Computed values

| crystal | space group | case | method | calculated energy band gap [eV] |
|---|---|---|---|---|
| CoZn2Al6 | P-62m | - | BEEF-vdW | 0.00 |
| InGaBAs3 | Cm | lattice parameters set to InGaBP3 values | HSE06 | 0.77 |
| Hf2InN | P6_3/mmc | - | r²SCAN | 0.00 |
| W2ZrMoS8 | P3m1 | lattice parameters set to W2TiMoS8 values | rVV10 | 0.00 |
| MgCu2GeSe4 | I-42m | uniaxial [001] strain of +1.5% | GW (G₀W₀@HSE06) | 1.25 |
| In2Al2P3Sb | Cm | - | HSE06 | 1.44 |
| CaHfGeO5 | C2/c | - | RS-DDH+SOC | 6.63 |
| delafossite CuInO2 | R-3m | - | GW (G₀W₀@PBEsol) | 1.44 |